ordered Hg0.75Zn0.25S (space group Cm, #8); DFT-HSE06; formation energy: -0.41 eV per atom
PdCo2Sc3(110) slab (space group P4/mmm, #123), thickness t = 6.7 Å; DFT-HSE06; calculated band gap: 0.00 eV
Al3InAs2Sb2 (space group Cm, #8); GW (G0W0 from r²SCAN); calculated widest gap near the Fermi level: 1.272 eV; calculated gap between filled and empty levels: 1.272 eV
hcp aluminum (space group P6_3/mmc, #194), point defect Nb_Al, dopant: Nb, 2.08%; DFT-HSE06 (remark: doubtful: the k-mesh, or the interpolation on it, may be too coarse); density of states within about 0.4 eV of the Fermi level: 0.345 states/eV per atom